ZrO2 in the polar orthorhombic Pca2_1 structure with Ce replacing 6.25% of the cations, the dopants filling adjacent (001) cation planes of the polar phase in turn, Zr30Ce2O64 cell at zero stress, coherent polarization reversal via the tetragonal structure by r²SCAN+rVV10 (remark: this method missed its lab check; real films switch at far lower fields) -> theoretical intrinsic coercivity from the steepest slope of the polarization-reversal path, forward 8.2 MV/cm, backward intrinsic coercive field (maximum-slope estimate from the switching path) 8.3 MV/cm
the gas-phase oxidative addition Ni(CO)3 + CH3CH2I → Ni(C2H5)I(CO)3 by ωB97M-V//ωB97X-D3(BJ) (remark: this method missed its lab check on transition metals' reaction enthalpies; the path may end in a higher isomer of the product) -> ΔH_rxn at 298 K -7.4 kJ/mol, Gibbs free energy of reaction at 100 °C and 1 bar 54.8 kJ/mol, Gibbs free energy of reaction at 200 °C and 1 bar 72.1 kJ/mol, Gibbs free energy of reaction at 300 °C and 1 bar 89.3 kJ/mol, Gibbs free energy of reaction at 400 °C and 1 bar 106.5 kJ/mol
gas-phase reaction Ti(N(CH3)2)3Cp → Ti(N(CH3)2)2Cp + N(CH3)2 by optB88-vdW//PBE0-D3(BJ) (remark: not checked against measurements) -> enthalpy of reaction at 298 K 294.8 kJ/mol
m-HfO2, Ru_{Hf}, total magnetic moment 2 μB for q = +2 and 3 μB for q = +1 by r²SCAN (remark: a lower electronic state was found; such values missed their lab check) -> effective vibrational energy ħΩ of the charge +2 state along the +2/+1 configuration coordinate 29 meV, Franck–Condon relaxation energy in charge state +1 after a vertical transition from charge state +2 1.25 eV, Huang–Rhys factor in charge state +1, starting from the geometry of charge state +2 46, effective vibrational energy ħΩ of the charge +1 state along the +2/+1 configuration coordinate 23 meV, photoluminescence linewidth at 0 K for recombination of a conduction-band electron with the defect in charge state +2 0.53 eV
symmetrical tilt grain boundary (11-23)[1-100] in hcp ruthenium by r²SCAN -> site-to-nucleus distance of the largest interstitial site 2.09 angstrom
gas-phase fragmentation reaction [GeCl2(OH2)]⁺ → [H2O]⁺ + GeCl2 by ωB97M-V//ωB97X-D3(BJ) (remark: not checked against measurements) -> ΔE_diss(0 K) 3.90 eV
orthorhombic YNiSi3 (Cmmm, No. 65), relaxed using the r2SCAN functional, a the shortest axis and b the longest by HSE06 + Boltzmann transport with a constant mean free path (remark: the same calculation in r2SCAN missed its lab check; a component's sign depends on the scattering that is assumed; so anisotropic that a polycrystal's value can lie far from the mean) -> ordinary Hall coefficient R_0 at 295 K in a weak field parallel to a (negative for electron-like carriers) -1.02 ×10⁻¹⁰ m³/C, low-field ordinary Hall constant at 295 K for a field applied along the b direction (positive if hole-like) 4.85 ×10⁻¹⁰ m³/C, 295 K low-field ordinary Hall coefficient (B along c, electrons negative, holes positive) -4.78 ×10⁻¹⁰ m³/C, 295 K ordinary Hall coeff. (low field, avg. over directions, − for electrons, + for holes) -0.319 ×10⁻¹⁰ m³/C
a-InZnO (In:Zn = 5:1), O atom (bonded to 3 In; 2.88 Å from the defect) at an O vacancy (charge +2; the missing O was bonded to 2 In and 1 Zn; nearest metals In at 1.9 Å, Zn at 2.0 Å, In at 2.2 Å, In at 3.0 Å and In at 3.2 Å) by r²SCAN (remark: such values missed their lab check; a learned potential made the glass; the structure isn't a minimum in HSE06) -> oxygen-17 quadrupolar coupling C_Q 4.78 MHz, quadrupole asymmetry parameter η 0.35
a Si dangling bond (backed by three C) near the interface of nitrided SiO2 on the polar faces of 4H-SiC, 0.7 Å into the 4H-SiC from interface 1, the Si face, (0001), of 4H-SiC against nitrided SiO2, total charge 0, reaction: Si• + HF → Si-F + H by HISS (remark: one path at one site in one model; not checked against measurements) -> apparent reaction barrier measured from the isolated neutral dangling bond and gaseous HF 1.27 eV, reaction energy for infinitely separated reactants and products -0.58 eV
gaseous SiFBr2I, name: dibromofluoroiodosilane by B2GP-PLYP-D3(BJ)//ωB97X-D3(BJ) (remark: not checked against measurements) -> EA (adiabatic) 1.27 eV, E(neutral) − E(anion) at the anion's equilibrium geometry 2.71 eV
a-InGaO (In:Ga = 1:5), O atom (neighbours Ga at 1.86 Å (which has 4 O), Ga at 1.87 Å (5 O), Ga at 1.90 Å (4 O); 2.49 Å from the defect) at an O vacancy holding one H (charge +1; as H on metal; the missing O was bonded to 3 Ga; nearest metals Ga at 1.8 Å, Ga at 2.2 Å, Ga at 2.3 Å, Ga at 2.8 Å and Ga at 3.4 Å) by HSE06 ΔSCF on r²SCAN geometries (remark: not checked against measurements; a learned potential made the glass; without the cell's charged background, about 0.2 eV higher per unit of positive charge) -> ΔE_B(O 1s) with respect to the pristine-film O average 0.39 eV
the reaction CHCHCHCHCHCH2CHC* → CHCHCHCHCHCHCHC* + H* on Al-terminated θ-CuAl2(001) by harmonic transition-state theory on RPBE//rev-vdW-DF2 -> log10 k_f(200 °C) in s⁻¹ 3.9, log10 k_f(300 °C) in s⁻¹ 5.6, log10 k_f(400 °C) in s⁻¹ 6.8, 300 °C reverse rate constant per site at unit coverages, log10(k/s⁻¹) 5.5